Task: estimate the PET-OMat-S+D3(BJ) (machine-learned potential) result for Ga5Sb2P2As [P1].
Answer: G_H 38.71 GPa, Hill Young's modulus E_H 96.44 GPa, maximum zone-centre vibrational frequency of the computational cell 352.3 cm^-1, enthalpy of mixing ΔH_mix from the I-4 end members Ga5P4As and Ga5Sb4As 23.43 meV/atom, ν (Hill average) 0.246 and Vickers hardness H_V from an empirical formula 5.845 GPa

Task: estimate the DFT (PBEsol) result for the monoclinic Co-Pt-Al compound CoPtAl2 (001) surface [P21, No. 4] (9.4 Å film).
Answer: mean nearest-neighbor separation 2.417 Å, slab thickness between the outermost nuclei 8.338 Å and minimum nearest-neighbour distance 2.387 Å

Task: estimate the rev-vdW-DF2 result for a neutral S vacancy in tungstenite (WS2) [P63/mmc, No. 194] (24-atom cell).
Answer: mean outward relaxation of the nearest neighbours around the defect -0.044 Å and maximum host-atom displacement Δr_max 0.052 Å

Q: What does DFT (PBEsol) give for SnSiGeN4 [P21/m]?
A: The average nearest-neighbor distance around Si (CN = 4) is 1.762 Å and the average nearest-neighbor distance around Sn (CN = 4) is 2.016 Å.

Task: estimate the DFT (PBE) result for a neutral P vacancy (next to 3 Al and 1 In) in trigonal indium aluminum phosphide (In2AlP3) [P3m1, No. 156] (24-atom cell).
Answer: mean outward relaxation of the nearest neighbours around the defect -0.085 Å and maximum host-atom displacement Δr_max 0.744 Å

Task: estimate the DFT (PBEsol) result for the D019 Fe3Ga (0001) surface (4.1 Å film).
Answer: DOS within ~0.2 eV of E_F 1.201 states/eV per atom, spin polarization near the Fermi level -61.22 % and highest spin moment of any atom 2.440 Bohr magnetons

Q: What does rev-vdW-DF2 give for a sheet of hexagonal BAs [P63/mmc, No. 194] (3 layers)?
A: The E_vac − E_CBM is 5.08 eV.

Task: estimate the HSE03 result for monoclinic BiSbTe3 [C2/m, No. 12].
Answer: calculated electronic band gap 0.19 eV

Task: estimate the DFT (PBE) result for a neutral Si-on-Ni antisite in rhombohedral cobalt nickel silicide (CoNiSi4) [R-3m, No. 166] (24-atom cell).
Answer: DOS within ~0.4 eV of E_F 0.265 states/eV per atom

Task: estimate the WC result for the (001) surface of Pt2Mo-type VNi2 [Immm] (3.8 Å film).
Answer: DOS within ~0.2 eV of E_F 1.952 states/eV per atom

Task: estimate the PBE+D3(BJ) result for a sheet of HfTiS2Se2 [Pm] (2 layers) (remark: doubtful).
Answer: WF 5.35 eV

Q: What does PBEsol+D3(BJ)+SOC give for a sheet of trigonal SnSTe [P3m1, No. 156] (3 layers) (remark: doubtful)?
A: The WF is 4.90 eV.

Q: What does revPBE+D3(BJ) give for the rock-salt BaTe (110) surface [Fm-3m, No. 225] (12.5 Å film) (remark: doubtful: it includes the strain energy of another functional's geometry)?
A: The γ_surf is 0.70 J m⁻².

Task: estimate the DFT (PBE) result for a Zn atom occupying a Li lattice site in rhombohedral NaLiN2O6 [R-3, No. 148] (1 in 4).
Answer: net spin magnetic moment per cell 0.958 Bohr magnetons and highest spin moment of any atom 0.067 Bohr magnetons

Task: estimate the r2SCAN meta-GGA result for R8 Ge.
Answer: DOS within ~0.4 eV of E_F 0.116 states/eV per atom

Q: What does rev-vdW-DF2 give for monoclinic In3GaSe3S [Cm, No. 8]?
A: The calculated min. direct gap is 0.339 eV.

Task: estimate the rSCAN result for a neutral C vacancy in α-YC2 (24-atom cell, C-rich) (remark: doubtful: it includes the strain energy of another functional's geometry).
Answer: E_form 0.66 eV

Task: estimate the r2SCAN meta-GGA result for orthorhombic hafnium titanium oxide (HfTiO4) [Pmc21, No. 26].
Answer: unit-cell parameter a 3.863 Å, lattice constant b 9.302 Å and unit-cell parameter c 6.147 Å

Q: What does WC give for a sheet of trigonal ZrPCl [P3m1, No. 156] (3 layers) (remark: doubtful)?
A: The E_vac − E_VBM is 4.53 eV.

In the lab, Si0.5Ge0.5 (alloy, amorphous) shows an optical gap of 1.45 eV (film, hydrogenated a-Si,Ge:H, about 50 at.% Ge, glow discharge, Tauc plot).
Q: What does rSCAN give for a Sb atom occupying a Si lattice site in trigonal SiGe [P3m1, No. 156] (1 in 18)?
A: The calculated largest E_g near the Fermi energy is 0.436 eV and the calculated E_LUMO − E_HOMO is 0.000 eV.

Task: estimate the PBE+D3(BJ) result for monoclinic In2Ga2P2SbAs [Cm, No. 8] (remark: doubtful: it includes the strain energy of another functional's geometry).
Answer: enthalpy of formation -0.16 eV/atom

Q: What does r2SCAN meta-GGA give for the (11-20) surface of ZnSnAsSb [R3m] (8.5 Å film)?
A: The γ_surf is 0.54 J m⁻².

Q: What does r2SCAN meta-GGA give for orthorhombic MgCdS2O8 [Amm2, No. 38]?
A: The electron band mass is 0.49 mₑ.

Task: estimate the DFT (PBEsol) result for a (100)-oriented surface of tetragonal hafnium titanium copper germanide (HfTiCu2Ge2) [I4mm, No. 107] (5.5 Å film).
Answer: WF 4.20 eV